First-principles data

Compound & System & Method & Remark & Nuclear quadrupole coupling constant C_Q of ¹⁷O [MHz] & EFG tensor asymmetry \\
\hline
InGaZnO4 (amorphous, low density, 4.75 g/cm³) & O atom (bonded to 2 In and 1 Ga; to 3 In and 1 Ga without the defect; 2.97 Å from the defect) at interstitial H (charge -1; as a hydroxyl; nearest metals Ga at 2.4 Å, Zn at 2.5 Å, In at 2.5 Å, Zn at 3.0 Å and In at 3.0 Å) & r²SCAN & such values missed their lab check; a learned potential made the glass; it may ionize in a larger cell; metals trap two of the electrons, and in HSE06 such forms are almost never as stable as charge +1; the sign means little, as η is near 1 & 5.05 & 0.98 \\